Computed values

Sr2Pt8As (space group Amm2, no. 38)
functional: r2SCAN
net magnetic moment: 0.0 μB per atom